We ran DFT-HSE06 on the (110) surface of Mg₃Au₄Zn (P4/mmm, tetragonal) (9.2-Å-thick slab) and found that its DOS near EF (about ±0.2 eV) is 0.265 states/eV per atom. We ran DFT-PBEsol on the (100) surface of Ta₂Co₂Al (P4/mbm, tetragonal) (6.8-Å-thick slab) and found that its WF is 4.26 eV. When the (110) surface of Pd₃ZnIn₂ (P4/mmm, tetragonal) (11.2-Å-thick slab) is calculated with DFT-HSE06, the theoretical bandgap energy is 0.00 eV. When a film with its surfaces parallel to the (110) planes of Nb₈Mo (roughly 14 Å in thickness, outermost Nb sites occupied by Ta) is calculated with GAM, the theoretical bandgap energy is 0.00 eV.